{"compound": "Hf2 Sc1 Zr4", "space_group": "R-3m", "method": "GGA-PBEsol", "bulk modulus B0 [GPa]": 94}
{"compound": "Co1 Ni8", "space_group": "I4/mmm", "method": "r²SCAN", "DOS within ~0.4 eV of EF [states/eV per atom]": 1.086, "near-EF spin polarization [%]": -74.56, "maximum spin magnetic moment on a single atom [μ_B]": 2.070}
{"compound": "Cu1 F6 Fr2", "space_group": "Fm-3m", "system": "neutral interstitial oxygen atom, 36-atom host supercell, chemical potentials taken from the elemental phases", "method": "MS0", "remark": "doubtful: it includes the strain energy of another functional's geometry", "ΔEf [eV]": 2.1}
{"compound": "Co1 Pt4", "space_group": "R-3m", "method": "GGA-PBEsol", "polycrystalline transverse sound velocity [km/s]": 2.143, "Debye characteristic temperature from elastic data [K]": 295.6}
{"compound": "In4 Sr1 Y3", "space_group": "P4/mmm", "system": "neutral missing indium atom, 32-atom host supercell, chemical potentials taken from the elemental phases", "method": "r²SCAN", "remark": "doubtful", "ΔEf [eV]": 1.4}
{"compound": "L21 Co2FeAl", "system": "titanium-on-aluminum substitution, 1/8 substitution", "method": "r2SCAN+rVV10", "remark": "doubtful", "DOS within ~0.4 eV of EF [states/eV per atom]": 0.278, "near-EF spin polarization [%]": 32.16, "total magnetic moment per cell [μ_B]": 41, "maximum spin magnetic moment on a single atom [μ_B]": 3.010}
{"compound": "Ir5 Pt1", "space_group": "Cmmm", "system": "(0 1 0) slab, thickness t = 5.8 Å", "method": "HSE", "remark": "doubtful: it includes the strain energy of another functional's geometry", "γ_surf [J/m²]": 3.5}
{"compound": "Ca2 Pd2 Sr1", "space_group": "P4/mbm", "system": "(1 0 0) slab, thickness t = 7.9 Å", "method": "r²SCAN", "mean nearest-neighbour (NN) spacing [angstrom]": 2.984, "slab thickness between the outermost nuclei [angstrom]": 6.783, "shortest nearest-neighbor distance [angstrom]": 2.789}